Computed values

[WC] Pt₅Se₈Te₂ (space group P3̄m1, no. 164): electronic density of states near the Fermi level (within about 0.4 eV) = 0.318 states/eV per atom
[DFT-HSE06] Pt₉YCa₂ (space group C2/m, no. 12): electronic density of states near the Fermi level (within about 0.4 eV) = 0.488 states/eV per atom
[MN15-L] body-centered cubic titanium: electronic density of states near the Fermi level (within about 0.4 eV) = 2.105 states/eV per atom
[r2SCAN+rVV10] ScTiIrNi (space group F-43m), neutral Sc vacancy, 32-atom cell: electronic density of states near the Fermi level (within about 0.4 eV) = 0.767 states/eV per atom